Calculated properties

YAuAl4Si2 in R-3m by DFT-r2SCAN -> shortest Al–Si distance 2.54 Å, shortest Au–Al distance 2.55 Å, shortest Y–Si distance 2.97 Å
Sc2TaIr9 in P4/mmm by DFT-r2SCAN -> wavelength of the dip in reflectivity 520 nm, dip reflectance 51 %
Rh4NiY2B4 in Fmmm by DFT-r2SCAN -> product of resistivity and electron mean free path along the least favourable axis 24.7 ×10⁻¹⁶ Ω m²
C18H14FNO4 in P21 by r2SCAN+rVV10 shifted to the HSE06 gap -> refractive index in the long-wavelength limit 1.75, high-frequency relative permittivity 3.05, real part of the complex refractive index at 589 nm 1.79, birefringence Δn at long wavelengths 0.240, birefringence at a wavelength of 589 nm 0.268, Abbe number 26
ZnGeAs2 (zinc germanium diarsenide) in R3m by DFT-r2SCAN -> Vzz at the Zn nucleus 6.62 ×10²¹ V/m², ηQ(Zn) 0.00, absolute value of the nuclear quadrupole coupling constant of zinc 19.5 MHz, highest NQR transition frequency for Zn 5.85 MHz, Vzz at the Ge nucleus -7.72 ×10²¹ V/m², ηQ(Ge) 0.00
Pt3Ti in Pmmn by DFT-r2SCAN -> bare intraband plasma frequency ħω_p 3.14 eV, minimum unscreened plasma energy over polarizations 2.91 eV, absorptance averaged over the solar spectrum in the opaque limit 40 %, T_vis of a 10 nm film 12 %, hyperbolic bandwidth 0.00 eV, mean interband ε″ (800–2500 nm) 42
CsInThCl6 in P-31c by r2SCAN+rVV10 shifted to the HSE06 gap -> photon energy at which the direct absorption coefficient reaches 1 μm⁻¹ 4.94 eV, calculated optical absorption onset relative to Eg 0.00 eV, photon energy at which the direct absorption coefficient reaches 10 μm⁻¹ 5.12 eV, absorption coefficient at 589 nm from direct transitions 0.00 per μm, ideal PCE at 0.5 μm absorber thickness (direct transitions only) 0.0 %
ordered LaTe0.2S0.8 in Immm by r2SCAN+rVV10 -> hyperbolic bandwidth 0.00 eV, mean interband ε″ (800–2500 nm) 6.8
CuCo6Y12 in Im-3 by DFT-r2SCAN -> minimum Co–Co interatomic distance 2.16 Å, shortest Y–Co distance 2.70 Å, shortest Y–Cu distance 3.44 Å
Pu2MgCs2Se6 in C2/m by r2SCAN+rVV10 -> average partial charge on cesium by Bader partitioning 0.80 e, average partial charge on magnesium by Bader partitioning 1.69 e, average partial charge on plutonium by Bader partitioning 1.84 e, average partial charge on selenium by Bader partitioning -1.16 e
Zn11Nd3 in Immm by DFT-r2SCAN -> plasma energy 3.46 eV, Fermi velocity vF (rms) 4.29 ×10⁵ m/s, λ × ρ0 20.5 ×10⁻¹⁶ Ω m², minimum plasma energy ħω_p 2.77 eV, ħω_p (max) 4.27 eV, ρλ product along the best axis 14.1 ×10⁻¹⁶ Ω m²
Sn5IrCa in P4/mmm, 193Ir Mössbauer spectroscopy by DFT-r2SCAN -> isomer shift at Ir nuclei with respect to a metallic Ir absorber -0.84 mm/s
FeNb2 in I4/mcm by DFT-r2SCAN -> atomic volume 15.9 A^3/atom
Al3NiMg2 in P63/mmc by DFT-r2SCAN -> hyperbolic bandwidth 0.00 eV, mean interband ε″ (800–2500 nm) 45
Y3TmTl4S8 in R-3m by r2SCAN+rVV10 -> energy offset between the first and second valence bands 0.83 eV
C22H22N4NiO4 in P-1 by r2SCAN+rVV10 -> atomic volume 9.7 A^3/atom
Li4Ge3SiO10 in P1 by DFT-r2SCAN -> average partial charge on lithium by Bader partitioning 0.90 e, average partial charge on germanium by Bader partitioning 2.50 e, average partial charge on silicon by Bader partitioning 3.32 e, average partial charge on oxygen by Bader partitioning -1.44 e
Sr3LaMn4O10 in Pm by r2SCAN+U -> volume dependence of the magnetic moment, ∂ln m/∂ln V 0.21, bulk modulus under hydrostatic loading 114 GPa
LaIrPt in P-6m2 by DFT-r2SCAN -> plasma energy 1.52 eV, Fermi velocity vF (rms) 2.75 ×10⁵ m/s, λ × ρ0 74.2 ×10⁻¹⁶ Ω m², minimum plasma energy ħω_p 1.48 eV, ħω_p (max) 1.61 eV, ρλ product along the best axis 66.2 ×10⁻¹⁶ Ω m²
AgYCaTe3 in C2/m by r2SCAN+rVV10 -> shortest Ag–Te distance 2.79 Å, shortest Y–Te distance 3.06 Å, shortest Ca–Te distance 3.19 Å
Li2Tl3NpS6 in C2/m by DFT-r2SCAN -> atomic volume 23.5 A^3/atom
Sr2PdPtZn in Imm2 by DFT-r2SCAN -> absolute value of the nuclear quadrupole coupling constant of palladium 214 MHz, highest NQR transition frequency for Pd 58.7 MHz, Vzz at the Zn nucleus 8.26 ×10²¹ V/m², ηQ(Zn) 0.74, absolute value of the nuclear quadrupole coupling constant of zinc 24.4 MHz, highest NQR transition frequency for Zn 6.73 MHz
VAgNa4Cl8 in Cmmm by r2SCAN+U+rVV10 shifted to the HSE06 gap -> refractive index for 589 nm light polarised parallel to the a-axis 1.73, refractive index at 589 nm for light polarized along b 1.71, RI at 589 nm (along c) 2.17
ordered Hg0.25Zn0.75S in Pmn21 by DFT-r2SCAN -> conduction-band density-of-states effective mass 0.18 m0, Nc at 300 K 1.9e+18 cm^-3, energy separation between the two lowest conduction bands 0.84 eV, hole effective mass 0.97 m0, m*_DOS,h 1.2 m0, valence-band effective DOS at 300 K 3.2e+19 cm^-3
BeCdS2 in P-4m2 by DFT-r2SCAN -> ab-plane effective electron mass 0.26 m0, electron effective mass along the c axis 0.28 m0
TcPuBa2O6 in Fm-3m by DFT-r2SCAN -> atomic volume 15.0 A^3/atom
VLaSrO4 in Cc by DFT-HSE06 -> calculated band gap 2.67 eV
SnSc3 in Pmmn by DFT-r2SCAN -> average QTAIM atomic volume of Sc 17.3 Å^3, average QTAIM atomic volume of Sn 39.1 Å^3
IrV6As in Pm-3 by DFT-r2SCAN -> per-atom electron population of the occupied V(3d) states 4.0, occupied V 3d band center relative to the Fermi level -1.86 eV, per-atom electron population of the occupied Ir(5d) states 7.8, occupied Ir 5d band center relative to the Fermi level -3.99 eV, per-atom electron population of the occupied As(4s) states 1.5, occupied As 4s band center relative to the Fermi level -12.74 eV
ordered In1.5Al0.5O3 in R-3 by DFT-r2SCAN -> average QTAIM atomic volume of In 12.1 Å^3, average QTAIM atomic volume of Al 3.3 Å^3, average QTAIM atomic volume of O 13.1 Å^3
Pt2Mg2Sr in I4/mmm by DFT-r2SCAN -> ε2 at 0.5 eV excluding the intraband (Drude) term 31, ε2 at 0.75 eV excluding the intraband (Drude) term 26, ε2 at 1 eV excluding the intraband (Drude) term 17, ε2 at 1.25 eV excluding the intraband (Drude) term 12, ε2 at 1.5 eV excluding the intraband (Drude) term 9.7, ε2 at 2 eV excluding the intraband (Drude) term 14
SrAg5Al2 in Immm by DFT-r2SCAN -> Sr 4d projected DOS at the Fermi level (states/eV per Sr atom) 0.65, Ag 4d projected DOS at the Fermi level (states/eV per Ag atom) 0.060, Al 3p projected DOS at the Fermi level (states/eV per Al atom) 0.70